DFT results

Q: What does PBE give for rock-salt CdSe?
A: The mean carrier speed at the Fermi energy is 4.096 10⁵ m/s and the total energy per atom referenced to the wurtzite (B4) structure is 150.1 meV per atom.

Q: What does PBE give for hcp Cd?
A: The mean carrier speed at the Fermi energy is 13.38 10⁵ m/s.

Q: What does PBEsol give for L10 CuNi (P4/mmm)?
A: The mean carrier speed at the Fermi energy is 2.899 10⁵ m/s, the unscreened plasma energy averaged over polarisation directions is 5.862 eV, the Drude ħω_p (ab-plane component) is 6.106 eV, the c-axis Drude plasma frequency is 5.338 eV, the product of resistivity and electron mean free path, averaged over directions is 6.492 10⁻¹⁶ Ω m² and the in-plane ρ<sub>0</sub> × λ (⊥ c) is 5.797 10⁻¹⁶ Ω m².

Q: What does PBEsol give for Ni<sub>3</sub>Si (Pm-3m) (uniaxial [111] strain of +1.6%)?
A: The mean carrier speed at the Fermi energy is 1.658 10⁵ m/s, the unscreened plasma energy averaged over polarisation directions is 1.816 eV, the Drude ħω_p (ab-plane component) is 1.828 eV, the c-axis Drude plasma frequency is 1.793 eV, the product of resistivity and electron mean free path, averaged over directions is 24.75 10⁻¹⁶ Ω m² and the in-plane ρ<sub>0</sub> × λ (⊥ c) is 24.25 10⁻¹⁶ Ω m².

Q: What does PBE give for D022 VAl3 (I4/mmm) (-1.6% uniaxial strain along [110])?
A: The mean carrier speed at the Fermi energy is 2.171 10⁵ m/s, the strain-induced change in total energy is 3.508 meV per atom and the axial stress under uniaxial loading (tensile positive) is -4.914 GPa.

Q: What does WC give for IrRu (P-6m2) (remark: doubtful)?
A: The mean carrier speed at the Fermi energy is 5.564 10⁵ m/s.

Task: estimate the BLYP result for CaGe (Cmcm) (remark: doubtful).
Answer: mean carrier speed at the Fermi energy 3.930 10⁵ m/s

Q: What does revPBE give for B2 MoW (remark: doubtful)?
A: The mean carrier speed at the Fermi energy is 5.648 10⁵ m/s.

Task: estimate the PBE+D3(BJ) result for 4H-Ag (initially P63/mmc) (remark: doubtful).
Answer: mean carrier speed at the Fermi energy 13.72 10⁵ m/s

Task: estimate the PW91 result for hcp Zr (uniaxial [11-20] strain of +2.4%) (remark: doubtful).
Answer: mean carrier speed at the Fermi energy 2.860 10⁵ m/s

Task: estimate the PBEsol result for CsCl-type OsTi (in the TiMo lattice) (remark: doubtful).
Answer: mean carrier speed at the Fermi energy 6.042 10⁵ m/s

Task: estimate the PBE result for hcp Zn (P63/mmc) (+2.4% biaxial strain in the (0001) plane, other dimensions held).
Answer: mean carrier speed at the Fermi energy 13.31 10⁵ m/s, unscreened plasma energy averaged over polarisation directions 8.935 eV, Drude ħω_p (ab-plane component) 7.807 eV, c-axis Drude plasma frequency 10.84 eV, product of resistivity and electron mean free path, averaged over directions 9.516 10⁻¹⁶ Ω m² and in-plane ρ<sub>0</sub> × λ (⊥ c) 11.57 10⁻¹⁶ Ω m²
When unstrained Zn (P63/mmc) is measured, the plasma energy is 10.01 eV and the plasma energy is 10 eV.